DFT results

1. zinc-blende GeSi (F-43m), Ga_Si, ordered structure, -1 charge state: HSE06 (partly with r2SCAN force constants) + T-matrix (remark: not checked against measurements; the real, disordered material conducts heat much less well) phonon frequency at the scattering resonance 2.4 THz
2. the reaction AlHBr* → AlH* + Br* on Mo(110): RPBE//rev-vdW-DF2 (remark: this method puts whole depositions too far uphill; a bond is so stretched that an adsorbate may be little more than its pieces) reaction energy with each species adsorbed separately -0.29 eV